Calculated properties

r2SCAN+rVV10 run on Ba3Pb2Cl10 (No. 166) finished: band centre from the valence band top (filled shells, Cl 3p) = -1.38 eV
DFT (r2SCAN) run on Sc4RhPdGa2 (No. 166) finished: mean Bader charge (Sc) = 1.53 e, mean Bader charge (Rh) = -1.95 e, mean Bader charge (Pd) = -1.72 e, mean Bader charge (Ga) = -1.23 e
DFT (r2SCAN) run on CaSnGe2O6 (No. 15) finished: mean electron mass = 1.10 m_e
DFT (r2SCAN) run on Zr6InBi (No. 38) finished: elastic constant (C11) = 187 GPa, elastic constant (C12) = 73.0 GPa, elastic constant (C13) = 55.8 GPa, elastic constant (C22) = 130 GPa, elastic constant (C23) = 73.8 GPa, elastic constant (C33) = 172 GPa
DFT (r2SCAN) run on La5Ir2Au (No. 140), 193Ir Mössbauer spectrum finished: isomer shift against Ir metal (Ir) = 2.62 mm/s
DFT (r2SCAN) run on disilver sulfide (Ag2S) (No. 63) finished: shear modulus = 9.3 GPa, Young's modulus = 25.7 GPa, Poisson ratio = 0.38, density = 6.73 g/cm³, hydrostatic bulk modulus = 25.6 GPa, universal anisotropy index = 2.4; vs experiment: Ag2S (P21/c): density 7.32 g/cm³ (293 K)
r2SCAN+rVV10 run on C8H6Cd2I4N4 (No. 14) finished: electron mass (at 15° from a) = 5.3 m_e, electron mass (at 15° from the normal to the ab plane) = 12 m_e, electron mass (along b) = 20 m_e
DFT (r2SCAN) run on Ti3NbMn (No. 12) finished: net moment = 0.0 μB/atom
DFT (r2SCAN) run on Sc4GeTe2S (No. 10) finished: mean Bader basin volume (Sc) = 11.8 Å³, mean Bader basin volume (Ge) = 31.2 Å³, mean Bader basin volume (Te) = 36.5 Å³, mean Bader basin volume (S) = 27.2 Å³
r2SCAN+rVV10 run on ordered W0.75Mo0.25Te0.5Se0.5S (No. 156) finished: states at the Fermi level = 0.058 per eV per atom
DFT (r2SCAN) run on CaYSi4 (No. 119) finished: field gradient Vzz (Ca) = -0.48 ×10²¹ V/m², field gradient's asymmetry (Ca) = 0.00, quadrupole coupling size (Ca) = 0.476 MHz, highest NQR line (Ca) = 0.102 MHz, field gradient Vzz (Y) = -1.91 ×10²¹ V/m², field gradient's asymmetry (Y) = 0.00
r2SCAN+rVV10 run on Tl9GdSe6 (No. 87) finished: mean Bader basin volume (Tl) = 28.1 Å³, mean Bader basin volume (Gd) = 17.3 Å³, mean Bader basin volume (Se) = 31.4 Å³
DFT (r2SCAN) run on ScRh2Sn (P4/mmm) finished: resistivity times mean free path along worst axis = 25.7 ×10⁻¹⁶ Ω m²
hybrid DFT (HSE06) run on ordered Sr0.5Ca0.5GeN2 (No. 82) finished: computed band gap = 3.9 eV
r2SCAN+rVV10 run on CrTaSe4 (No. 10) finished: mean Bader charge (Cr) = 1.23 e, mean Bader charge (Ta) = 1.91 e, mean Bader charge (Se) = -0.78 e
DFT (r2SCAN) run on Sc2MgRh2 (P4/mbm) finished: absorption of a small sphere in water (400 to 700 nm) = 18 μm²/μm³, absorption of a small sphere in water (700 to 1350 nm) = 6.3 μm²/μm³
r2SCAN shifted to the HSE06 gap run on Fr2Li2GeO4 (No. 2) finished: onset of direct absorption at 1 per μm = 5.04 eV, computed onset above band gap = 0.45 eV, onset of direct absorption at 10 per μm = 6.31 eV, direct absorption at 589 nm = 0.00 per μm, efficiency of an ideal solar cell 0.5 μm thick by direct absorption = 0.0 %
r2SCAN+rVV10 run on K3MnSc3Te8 (R-3m) finished: volume = 33 Å³/atom
r2SCAN+rVV10 run on Th3BSe2 (No. 12) finished: field gradient Vzz (B) = 0.15 ×10²¹ V/m², field gradient's asymmetry (B) = 0.05, quadrupole coupling size (B) = 0.148 MHz, highest NQR line (B) = 0.074 MHz
DFT (r2SCAN) run on Ca2Rh3PtAs4 (P-4m2) finished: nearest neighbours (Rh–As) = 2.41 Å, nearest neighbours (Pt–As) = 2.55 Å, nearest neighbours (Ca–As) = 3.23 Å
DFT (r2SCAN) run on ScRhBi (No. 216) finished: states at the Fermi level = 0.86 per eV per atom
DFT (r2SCAN) run on Rh7Sn3 (C2/m) finished: states at the Fermi level = 0.57 per eV per atom
DFT (r2SCAN) run on La2Ir2Al (C2/c) finished: interband ε2 (0.5 eV) = 77, interband ε2 (0.75 eV) = 49, interband ε2 (1 eV) = 37, interband ε2 (1.25 eV) = 29, interband ε2 (1.5 eV) = 25, interband ε2 (2 eV) = 17
r2SCAN+rVV10 shifted to the HSE06 gap run on Li2AgThCl8 (No. 2) finished: refractive index at long wavelengths = 2.07, electronic permittivity = 4.29, refractive index at 589 nm = 2.04, birefringence at long wavelengths = 0.628, birefringence at 589 nm = 0.373, onset of direct absorption at 1 per μm = 1.60 eV
DFT (r2SCAN) run on PaPu2ZrN4 (No. 10) finished: energy of formation = -1.8 eV/atom
DFT (r2SCAN) run on YAu5 (No. 189) finished: mean Bader charge (Y) = 1.84 e, mean Bader charge (Au) = -0.37 e
r2SCAN+rVV10 run on CsTl2ZrBr8 (No. 10) finished: mean Bader charge (Cs) = 0.87 e, mean Bader charge (Tl) = 0.71 e, mean Bader charge (Zr) = 2.27 e, mean Bader charge (Br) = -0.57 e
DFT (r2SCAN) run on Pd2CuZn (P4/mmm) finished: elastic constant (C11) = 276 GPa, elastic constant (C12) = 84.8 GPa, elastic constant (C13) = 146 GPa, elastic constant (C33) = 213 GPa, elastic constant (C44) = 95.4 GPa, elastic constant (C66) = 29.4 GPa
r2SCAN+rVV10 run on C15H14CoN2O4 (No. 2) finished: shear modulus = 10.0 GPa, Young's modulus = 25.9 GPa, Poisson ratio = 0.30, density = 1.69 g/cm³, hydrostatic bulk modulus = 15.0 GPa, universal anisotropy index = 9.0
DFT (r2SCAN) run on ZrMoSi (No. 59) finished: resistivity times mean free path along worst axis = 31.6 ×10⁻¹⁶ Ω m²
r2SCAN+rVV10 shifted to the HSE06 gap run on K2AuU2Se6 (No. 12) finished: refractive index at long wavelengths = 2.90, electronic permittivity = 8.38, refractive index at 589 nm = 2.29, birefringence at long wavelengths = 1.184, birefringence at 589 nm = 0.709, onset of direct absorption at 1 per μm = 0.92 eV
DFT (r2SCAN) run on scandium orthovanadate (ScVO4) (No. 63) finished: distance to the next valence band = 0.00 eV